PBEsol on rescaled r2SCAN geometries run on Re (P63/mmc), free-standing 0.72 nm thick (10-10) film, 6 atomic layers, both faces Re-terminated and cut 0.80 Å above the next layer (remark: this method missed its lab check on elements' work functions) finished: work function = 4.78 eV
RPBE//r2SCAN+rVV10 run on O adsorbed on clean Ir(100), coverage 3.4 nm⁻², 1.18 nm² cell (remark: r2SCAN+rVV10 missed its lab check on level shifts) finished: work function Φ = 5.67 eV, work function change relative to the unmodified surface = 0.27 eV
rev-vdW-DF2//r2SCAN+rVV10 run on initially unpassivated NbN(100) with hydrogen adsorbed to an areal density of 5.2 atoms/nm², 0.78 nm² cell (remark: a rebuilt layer, which a real surface needn't reach) finished: work function Φ = 3.75 eV, work function change relative to the unmodified surface = 0.19 eV
RPBE on rescaled r2SCAN geometries run on Al2Sc (Fd-3m), freestanding 0.8-nm-diameter nanowire oriented along the [110] direction, 15 atoms per repeat, as Al10Sc5 (remark: this method missed its lab check on elements' work functions) finished: work function = 3.57 eV
RPBE on rescaled r2SCAN geometries run on molybdenum disilicide (I4/mmm), unsupported (101) film with a thickness of 1.19 nm, made, 12 atomic layers, both faces Si-terminated and cut 0.99 Å above the next Mo layer, with 7.4 O atoms/nm² adsorbed in an ordered layer on the top face (remark: this method missed its lab check on elements' work functions) finished: work function Φ averaged over both faces = 5.58 eV
DFT-r2SCAN run on trimolybdenum silicide (Pm-3n), unsupported (100) film with a thickness of 1.41 nm, made, 11 atomic layers, both faces Mo/Si-terminated (remark: this method missed its lab check on elements' work functions) finished: work function = 4.62 eV
rev-vdW-DF2 run on an adlayer of MeCp on Rh(100), 1.16 nm² cell (remark: a forced packing, past saturation) finished: work function Φ at 4.3 nm⁻² = 3.92 eV, layer-averaged Bader charge of the adsorbates at a surface density of 4.3 nm⁻² = -0.27 e
DFT-r2SCAN run on Al3Hf (I4/mmm), unsupported (001) film with a thickness of 1.11 nm, made, D022 structure, 5 atomic layers, both faces Al-terminated (remark: this method missed its lab check on elements' work functions) finished: work function = 4.29 eV
rev-vdW-DF2//r2SCAN+rVV10 run on F adsorbed on clean Ru(10-10), coverage 6.5 nm⁻², 0.92 nm² cell (remark: its electronic state is in doubt; r2SCAN+rVV10 missed its lab check on level shifts; r2SCAN+rVV10's magnetism here may be an artefact) finished: work function Φ = 6.50 eV, work function change relative to the unmodified surface = 1.49 eV
RPBE on rescaled r2SCAN geometries run on zirconium disilicide (Cmcm), unsupported (010) film with a thickness of 3.22 nm, made, 21 atomic layers, both faces Si-terminated and cut 2.14 Å above the next Zr layer (remark: this method missed its lab check on elements' work functions) finished: work function = 5.17 eV
rev-vdW-DF2//r2SCAN+rVV10 run on initially bare ZrN(100), after adsorbing 7.2 O per nm², 0.84 nm² cell (remark: a rebuilt layer, which a real surface needn't reach; the slab may be too thin) finished: work function Φ = 4.30 eV, work function change relative to the unmodified surface = 1.58 eV
DFT-r2SCAN run on Al3Ru2 (I4/mmm), freestanding 1.34-nm-diameter nanowire oriented along the [100] direction, 32 atoms per repeat, as Al19Ru13 (remark: this method missed its lab check on elements' work functions; magnetic here, unlike the bulk, perhaps spuriously) finished: work function = 4.32 eV
r2SCAN+rVV10 run on O adsorbed on clean Ag(100), coverage 0.8 nm⁻², 1.33 nm² cell (remark: this method missed its lab check on level shifts) finished: work function Φ = 4.43 eV, work function change relative to the unmodified surface = 0.16 eV
rev-vdW-DF2 run on (110) facet of RuAl, Al/Ru-terminated, with adsorbed Al(CH3), 1.01 nm² cell finished: work function Φ at 8.9 nm⁻² = 4.54 eV, layer-averaged Bader charge of the adsorbates at a surface density of 8.9 nm⁻² = 1.05 e, work function Φ at 9.9 nm⁻² = 4.41 eV, layer-averaged Bader charge of the adsorbates at a surface density of 9.9 nm⁻² = 1.03 e
rev-vdW-DF2 run on adlayer of vtms on Al/Cu-terminated η2-CuAl(001) (axes b < c < a), 1.48 nm² cell, vtms: vinyltrimethylsilane, SiC5H12 (remark: the surface itself rearranges; a forced packing, past saturation) finished: work function Φ at 3.4 nm⁻² = 4.37 eV, layer-averaged Bader charge of the adsorbates at a surface density of 3.4 nm⁻² = -1.22 e
rev-vdW-DF2 run on AlF adlayer/Al-terminated D0₂₃-ZrAl3(110), 1.47 nm² cell finished: work function Φ at 0.7 nm⁻² = 4.53 eV, layer-averaged Bader charge of the adsorbates at a surface density of 0.7 nm⁻² = -0.21 e, work function Φ at 10.2 nm⁻² = 4.63 eV, work function Φ at 12.2 nm⁻² = 4.73 eV, work function Φ at 12.9 nm⁻² = 4.76 eV, work function Φ at 13.6 nm⁻² = 5.01 eV
RPBE on rescaled r2SCAN geometries run on titanium (P63/mmc), unsupported (10-11) film with a thickness of 1.11 nm, made, 10 atomic layers, both faces Ti-terminated and cut 0.37 Å above the next layer (remark: this method missed its lab check on elements' work functions) finished: work function = 3.91 eV
rev-vdW-DF2 run on adlayer of cod on Al/Cu-terminated θ-CuAl2(101), 1.41 nm² cell, cod: 1,5-cyclooctadiene finished: work function Φ at 2.8 nm⁻² = 4.30 eV, layer-averaged Bader charge of the adsorbates at a surface density of 2.8 nm⁻² = -1.01 e, work function Φ at 3.6 nm⁻² = 4.06 eV, layer-averaged Bader charge of the adsorbates at a surface density of 3.6 nm⁻² = -0.94 e
rev-vdW-DF2//r2SCAN+rVV10 run on initially bare Pd(111), after adsorbing 11.4 F per nm², 0.79 nm² cell (remark: a rebuilt layer, which a real surface needn't reach; its electronic state is in doubt; r2SCAN+rVV10 missed its lab check on level shifts; r2SCAN+rVV10's magnetism here may be an artefact) finished: work function Φ = 6.78 eV, work function change relative to the unmodified surface = 1.28 eV
PBEsol on rescaled r2SCAN geometries run on Os (P63/mmc), free-standing 0.65 nm thick (0001) film, 3 atomic layers, with 7.7 H atoms/nm² adsorbed in an ordered layer on the top face (remark: this method missed its lab check on elements' work functions) finished: work function Φ averaged over both faces = 5.27 eV
PBEsol on rescaled r2SCAN geometries run on tantalum nitride (P-6m2), unsupported (11-20) film with a thickness of 2.94 nm, made, 20 atomic layers (remark: this method missed its lab check on elements' work functions) finished: work function = 4.43 eV
RPBE on rescaled r2SCAN geometries run on hafnium nitride (Fm-3m), freestanding 0.6-nm-diameter nanowire oriented along the [110] direction, 8 atoms per repeat, as Hf4N4 (remark: this method missed its lab check on elements' work functions) finished: work function = 3.37 eV
RPBE on rescaled r2SCAN geometries run on PtAl (P213), free-standing 1.22 nm thick (100) film, 10 atomic layers, both faces Al/Pt-terminated and cut 0.92 Å above the next Al/Pt layer, with 4.2 H atoms/nm² adsorbed in an ordered layer on the top face (remark: this method missed its lab check on elements' work functions) finished: work function Φ averaged over both faces = 4.56 eV
rev-vdW-DF2 run on acac-covered Al-terminated Ni2Al3(10-11) surface, 1.93 nm² cell, acac: acetylacetonate finished: work function Φ at 0.5 nm⁻² = 3.61 eV, layer-averaged Bader charge of the adsorbates at a surface density of 0.5 nm⁻² = -2.53 e, work function Φ at 1.0 nm⁻² = 3.38 eV, layer-averaged Bader charge of the adsorbates at a surface density of 1.0 nm⁻² = -2.55 e, work function Φ at 1.6 nm⁻² = 3.18 eV, layer-averaged Bader charge of the adsorbates at a surface density of 1.6 nm⁻² = -2.55 e
RPBE on rescaled r2SCAN geometries run on cobalt monosilicide (P213), unsupported (100) film with a thickness of 3.07 nm, made, 56 atomic layers, both faces Co/Si-terminated and cut 1.32 Å above the next Co/Si layer (remark: this method missed its lab check on elements' work functions) finished: work function = 4.56 eV
rev-vdW-DF2 run on Cp-covered Si/Ti-terminated Ti5Si3(0001), 1.44 nm² cell finished: work function Φ at 2.1 nm⁻² = 3.70 eV, layer-averaged Bader charge of the adsorbates at a surface density of 2.1 nm⁻² = -0.75 e, work function Φ at 3.5 nm⁻² = 4.39 eV, layer-averaged Bader charge of the adsorbates at a surface density of 3.5 nm⁻² = -0.63 e, work function Φ at 4.2 nm⁻² = 4.52 eV, layer-averaged Bader charge of the adsorbates at a surface density of 4.2 nm⁻² = -0.59 e
PBEsol on rescaled r2SCAN geometries run on dinickel silicide (Pnma), freestanding 0.76-nm-diameter nanowire oriented along the [001] direction, 30 atoms per repeat, as Ni20Si10 (remark: this method missed its lab check on elements' work functions) finished: work function = 4.76 eV
PBEsol on rescaled r2SCAN geometries run on MoP (P-6m2), free-standing 3.02 nm thick (0001) film, 19 atomic layers, both faces Mo-terminated, with 5.5 N atoms/nm² adsorbed in an ordered layer on the top face (remark: this method missed its lab check on elements' work functions) finished: work function Φ averaged over both faces = 4.52 eV
RPBE on rescaled r2SCAN geometries run on nickel monosilicide (Pnma), unsupported (001) film with a thickness of 1.11 nm, made, 16 atomic layers, both faces Si-terminated and cut 0.59 Å above the next Ni layer, with 5.9 H atoms/nm² adsorbed in an ordered layer on the top face (remark: this method missed its lab check on elements' work functions) finished: work function Φ averaged over both faces = 4.51 eV
PBEsol on rescaled r2SCAN geometries run on titanium disilicide (Fddd), unsupported (010) film with a thickness of 1.24 nm, made, with a the shortest axis and c the longest, 18 atomic layers, both faces Si-terminated and cut 0.72 Å above the next Ti layer, with 4.9 H atoms/nm² adsorbed in an ordered layer on the top face (remark: this method missed its lab check on elements' work functions) finished: work function Φ averaged over both faces = 4.51 eV
PBEsol on rescaled r2SCAN geometries run on purple plague (Fm-3m), unsupported (100) film with a thickness of 1.7 nm, made, 11 atomic layers, both faces Al-terminated (remark: this method missed its lab check on elements' work functions) finished: work function = 4.39 eV
PBEsol on rescaled r2SCAN geometries run on tantalum phosphide (I41md), unsupported (001) film with a thickness of 2.85 nm, made, 20 atomic layers, unlike faces with the top one Ta-terminated (remark: this method missed its lab check on elements' work functions) finished: work function Φ averaged over both faces = 4.93 eV